HSE12s run on tetragonal SnPb₅SiC in I-4 (remark: doubtful: the cell and its end members may not have kept one structure) finished: formation energy referenced to the I-4 phases of SnPb₅Si₂ and SnPb₅C₂ = 10.30 meV per atom